Calculated properties

- US2O9 (space group P-1, no. 2), N substituting for O (site 2 of 9), 5.56% N doping: TASK net spin moment of the cell 0.980 μB, largest spin moment on one atom 0.567 μB
- RuCo2PtAl4 (space group R-3m), neutral Ru-on-Pt antisite, 32-atom cell: PBEsol density of states within about 0.4 eV of the Fermi level 0.317 states/eV per atom